| compound | system | method | minimum bond distance r_min(C–H) [Å] | longest C-H bond distance [Å] | bonded C–O distance [Å] | z − z(top heavy atom of the adsorbate-free surface) [Å] |
|---|---|---|---|---|---|---|
| hydroxylated monoclinic ZrO2(-111), with 4.5 bridging OH per nm² | C atom (bonded to 3 H and O) of intact adsorbed Hf(MeCp)2Me(OMe), coverage 0.75 per nm² | r2SCAN+rVV10 | 1.09 | 1.10 | 1.42 | 1.7 |